At the r2SCAN level, Bi2CoFeO6 in No. 146 shows a ΔEf of -1.35 eV atom⁻¹.
According to r2SCAN, ZrMoP in No. 129 has a ΔEf of -0.74 eV atom⁻¹.
At the r2SCAN level, ZrRu2Au in No. 123 shows a ΔEf of -0.30 eV atom⁻¹.
At the r2SCAN level, Lu5Re2O12 in C2/m shows a ΔEf of -3.15 eV atom⁻¹.
At the r2SCAN level, Mg2CdZn2Se5 in I-4m2 shows a ΔEf of -1.07 eV atom⁻¹.
According to r2SCAN, ordered Cd0.2Zn0.8Se in No. 82 has a ΔEf of -0.83 eV atom⁻¹.
At the r2SCAN level, Y4ZrN5 in I4/m shows a ΔEf of -1.97 eV atom⁻¹.
At the HSE06 level, Tb7RhBr12 in No. 148 shows a ΔEf of -1.83 eV atom⁻¹.
At the r2SCAN level, Ti4C3O in No. 166 shows a ΔEf of -1.47 eV atom⁻¹.
According to r2SCAN0, Ba2HfO4 in I4/mmm has a ΔEf of -3.46 eV atom⁻¹.
At the r2SCAN+U+rVV10 level, Ba2CuO2I in No. 11 shows a ΔEf of -2.19 eV atom⁻¹.
According to r2SCAN, Ag2MgGeS4 in No. 82 has a ΔEf of -0.66 eV atom⁻¹.